We ran PBEsol with a finer k-mesh on r2SCAN+rVV10 geometries on a wurtzite Al₀.₆₇Sc₀.₃₃N(0001) film sandwiched between Ti-terminated TiN(111) electrodes under short-circuit conditions (8 cation planes thick, ordered alloy with zigzag chains of the rarer cation, rock-salt TiN strained to fit the film, single domain, with In in place of all the outermost cations at its top interface) (remark: not checked against measurements; the electrode is strained by up to 5.6%; an interface reacted) and found that its energy difference between the polarities (polarized up minus down) is -2.09 J/m². When the 20 O atoms (those within 4 Å of the defect) at an O vacancy with one H 2.5 Å away (charge -1; as H on metal; the missing O was bonded to 2 In, 1 Ga and 1 Zn; the metals nearest to the vacant site are In at 1.8 Å, In at 1.9 Å, Ga at 2.3 Å, Zn at 2.5 Å and Zn at 3.7 Å) in amorphous In-Ga-Zn oxide (In:Ga:Zn = 1:3:2) is calculated with r2SCAN meta-GGA (remark: not checked against measurements; a learned potential made the glass; metals trap two of the electrons, and in HSE06 such forms are almost never as stable as charge +1; without the cell's charged background, about 0.2 eV higher per unit of positive charge), the mean initial-state O 1s binding-energy shift (relative to the same atoms without the defect) is -0.07 eV. When V interstitial at the 30° Shockley partial dislocation in Si (Fd3̄m, cubic) (Burgers vector 1/6⟨112⟩, line along ⟨110⟩, glide plane (111), core structure: glide set, with its core atoms paired along the line, one defect per 15.4 Å of line) is calculated with r2SCAN meta-GGA (remark: this method missed its lab check), the binding energy to the dislocation (positive if they attract, charge +1) is 0.12 eV, the binding energy to the dislocation (positive if they attract, charge +2) is 0.16 eV and the binding energy to the dislocation (positive if they attract, charge 0) is 0.16 eV. When an O atom (bonded to 1 In and 2 Ga; 3.08 Å from the defect) at an O vacancy (charge 0; the missing O was bonded to 2 In, 1 Ga and 1 Zn; nearest metals Zn at 1.6 Å, Ga at 1.7 Å, In at 2.4 Å, In at 2.6 Å and In at 3.5 Å) in amorphous multicomponent oxide with In, Ga and Zn cations in a mole ratio of 2:3:1 is calculated with r2SCAN meta-GGA (remark: such values missed their lab check; a learned potential made the glass), the quadrupole coupling C_Q of ¹⁷O is 5.06 MHz and the field-gradient asymmetry η is 0.11. We ran HSE06-D3(BJ)//r2SCAN+rVV10 on the reaction Mn(CH3COO)* + Cl* + CH3COOH(g) → Mn(CH3COO)2* + HCl(g) at a top Mn atom (originally bonded to 5 Cl) on (101̄4) MnCl₂ (1.58 nm² supercell) (remark: not checked against measurements) and found that its reaction energy of the ligand's uptake is 0.26 eV. When a freestanding (100)-oriented monoclinic HfO₂ (P21/c) thin film with a thickness of 6 cation layers (surface substitution 3 O → 2 N, coverage 1 per 27 Å² on each side) is calculated with one-shot HSE06 on r2SCAN+rVV10 orbitals and geometries (remark: this method missed its lab check; the k-mesh can miss a band edge), the ionisation energy (from the bulk band edge, mean of both faces) is 6.70 eV. When SiO₂ (P4₁2₁2, tetragonal) (α-cristobalite structure, shear system (010)[100], remaining stresses zero) is calculated with r2SCAN meta-GGA (remark: past the first instability in r2SCAN), the true shear stress (at 56% shear strain) is 17.0 GPa. We ran harmonic transition-state theory on rev-vdW-DF2 on the reaction Ir(EtCp)(chd)* → Ir(EtCp)* + chd* on Ir(211) (chd: 1,3-cyclohexadiene) (remark: this method missed its lab check on barriers; an adsorbate's ring lies on the surface, and has nearly left its metal; no saddle was found on the path) and found that its log10 of the forward rate constant in s⁻¹ (200 °C) is 6.0, its log10 of the forward rate constant in s⁻¹ (300 °C) is 7.5, its log10 of the forward rate constant in s⁻¹ (400 °C) is 8.5 and its log10 of the backward rate constant in s⁻¹ (300 °C, per site at unit coverages) is -5.8. When Hf₀.₅Zr₀.₅O₂ (polar orthorhombic, No. 29) doped with Ca and W on 3.12% and 3.12% of the cation sites respectively (unstressed, one Hf₁₅Zr₁₅CaWO₆₄ SQS, uniform polarization inversion, SA-type oxygen displacement across the cation planes, Pbcm structure on the path) is calculated with DFT (PBEsol) (remark: not checked against measurements), the switching barrier is 148.3 meV per formula unit, the energy of the reversed state relative to the start, with the dopants left in place is 1.4 meV per formula unit and the spontaneous polarization (half the charge switched along c) is 67.7 μC/cm². We ran r2SCAN meta-GGA on an extra Zr atom in amorphous Ni50Zr50 (relaxed from the largest voids, mean over sites) (remark: not checked against measurements; a learned potential made the glass) and found that its solution energy (against bulk Zr) is 0.28 eV and its solution energy at the easiest hop's saddle (against bulk Zr) is 1.46 eV. When the vacancy-Re pair (V_Mo–Re_Mo) in 2H-MoS₂ (2H polytype, at the measured lattice, charge -1, atom: S with 2 Mo at 2.34 to 2.38 Å, 2.5 Å from the defect) is calculated with PBEsol ΔSCF on r2SCAN geometries (remark: such values missed their lab check, which had only other elements), the core-level S 2p binding-energy shift (relative to the perfect crystal) is -1.46 eV. When an N dangling bond (backed by two Si) with S in place of the N near the interface of Si2N2O on Si(001) (0.4 Å into the amorphous Si2N2O from interface 1) is calculated with r2SCAN meta-GGA (remark: one site in one model; shallow levels aren't counted), the stable charge across the gap of Si is 0.00 e.